Computed values

fluorinated (001) surface of monoclinic HfO2 with a bridging F coverage of 7.6 nm⁻², Cl atom (bonded to Al) of intact adsorbed AlCl3, coverage 0.95 per nm² by r2SCAN+rVV10 (remark: one of several forms of this termination; the surface is metastable, as it has a lower form) => bonded Cl–Al distance 2.09 Å, height h above the top non-H atom of the adsorbate-free slab 2.8 Å